Simulation summary

formula; space group; system; functional; remark; result
C-type Dy2O3; -; vanadium substitutional on dysprosium, on the 24d site with 6 O neighbours at a mean 2.28 Å, in the growth that favours it most, with chemical potentials relative to the elements of -0.04 eV for V and -2.58 eV for Dy; r2SCAN with HSE06 band edges; "the guest's 4f shell is frozen; not checked against measurements"; "defect formation energy of the +2 charge state for EF at the valence band edge -3.93 eV; defect formation energy of the +1 charge state for EF at the valence band edge -1.66 eV; defect formation energy of the 0 charge state for EF at the valence band edge 1.28 eV; defect formation energy of the -1 charge state for EF at the valence band edge 5.66 eV; defect formation energy of the -2 charge state for EF at the valence band edge 11.43 eV; defect formation energy of the -3 charge state for EF at the valence band edge 17.32 eV"
zinc-blende AlP; -; potassium interstitial, in the growth that favours it most, with chemical potentials relative to the elements of -0.47 eV for K; r2SCAN with HSE06 band edges; "a lower state may be missing; not checked against measurements"; "defect formation energy of the +1 charge state for EF at the valence band edge 2.69 eV; formation energy for EF in the middle of the band gap 3.84 eV"
CdI2-type HfS2; -; rhenium substitutional on hafnium, with chemical potentials relative to the elements of 0 eV for Re and 0 eV for Hf; r2SCAN+rVV10 with HSE06 band edges; "the defect may not keep this charge in a larger cell; not checked against measurements"; defect formation energy of the +3 charge state for EF at the valence band edge 4.69 eV
cubic GaAl3P4 (gallium aluminum phosphide); P-43m, cubic; antimony substitutional on gallium, an ordered alloy, in the growth that favours it most, with chemical potentials relative to the elements of 0 eV for Sb and -1.05 eV for Ga; r2SCAN with HSE06 band edges; not checked against measurements; "defect formation energy of the +2 charge state for EF at the valence band edge -0.65 eV; defect formation energy of the +1 charge state for EF at the valence band edge 0.44 eV; defect formation energy of the 0 charge state for EF at the valence band edge 2.00 eV; defect formation energy of the -1 charge state for EF at the valence band edge 4.38 eV; defect formation energy of the -2 charge state for EF at the valence band edge 6.94 eV; formation energy for EF in the middle of the band gap 1.59 eV"
ferroelectric LiNbO3; -; cobalt substitutional on niobium, in the growth that favours it most, with chemical potentials relative to the elements of -1.87 eV for Co and -7.72 eV for Nb; r2SCAN with HSE06 band edges; not checked against measurements; "defect formation energy of the +6 charge state for EF at the valence band edge -3.07 eV; defect formation energy of the +3 charge state for EF at the valence band edge -0.89 eV; defect formation energy of the +2 charge state for EF at the valence band edge 0.65 eV; defect formation energy of the +1 charge state for EF at the valence band edge 1.70 eV; defect formation energy of the 0 charge state for EF at the valence band edge 3.30 eV; defect formation energy of the -1 charge state for EF at the valence band edge 5.11 eV"
2H-MoSe2; P63/mmc, hexagonal; palladium substitutional on molybdenum, in the growth that favours it most, with chemical potentials relative to the elements of -0.55 eV for Pd and -1.84 eV for Mo; r2SCAN+rVV10 with HSE06 band edges; "the defect may not keep this charge in a larger cell; not checked against measurements"; defect formation energy of the -3 charge state for EF at the valence band edge 6.41 eV
monoclinic ScAl7N8 (scandium aluminum nitride); Cm, monoclinic; niobium substitutional on scandium, an ordered alloy, in the growth that favours it most, with chemical potentials relative to the elements of -0.39 eV for Nb and -1.62 eV for Sc; r2SCAN with HSE06 band edges; "the host itself is unstable; the chemical potentials are unsure; not checked against measurements"; "defect formation energy of the +2 charge state for EF at the valence band edge -4.36 eV; defect formation energy of the +1 charge state for EF at the valence band edge -1.18 eV; defect formation energy of the 0 charge state for EF at the valence band edge 2.71 eV; defect formation energy of the -1 charge state for EF at the valence band edge 7.86 eV; defect formation energy of the -2 charge state for EF at the valence band edge 13.44 eV; formation energy for EF in the middle of the band gap 0.98 eV"
monoclinic Bi1 Sb1 Te3; P2/m, monoclinic; arsenic substitutional on antimony, an ordered alloy, in the growth that favours it most, with chemical potentials relative to the elements of -0.01 eV for As and -0.33 eV for Sb; r2SCAN+rVV10 with HSE06 band edges; "an unsure finite-size correction; not checked against measurements"; "defect formation energy of the 0 charge state for EF at the valence band edge 0.19 eV; formation energy for EF in the middle of the band gap 0.19 eV"